DFT results

H at the Σ9 (114)[1-10] symmetric tilt boundary in face-centred cubic Ir, interstitial dopant, areal concentration 0.8×10¹⁸ m⁻²; r2SCAN + Landauer transport (remark: this method missed its lab check on pure metals' clean boundaries; a lower structure may exist; may not be converged); specific resistance added to the clean boundary's -0.017 fΩ m²; specific resistance 0.533 fΩ m²; mean electron reflection probability 52.1 %; Landauer conductance per area 0.9783 ×10¹⁵ S/m²